Computed values

Task: estimate the r2SCAN result for RuTiMgSi (F-43m).
Answer: formation enthalpy -0.48 eV per atom